| Crystal | Space group | Method | Result |
|---|---|---|---|
| ZnAl₁₀O₁₆ | R3m, rhombohedral | DFT-r2SCAN | mass density 3.93 g/cm^3; energy above the convex hull of competing phases 29 meV/atom; cohesive energy 6.24 eV/atom |
| Sc₂SiSe | I4₁/amd, tetragonal | r2SCAN+rVV10 | mass density 4.02 g/cm^3; energy above the convex hull of competing phases 55 meV/atom; cohesive energy 5.33 eV/atom; total density of states (TDOS) at EF 0.16 per eV per atom |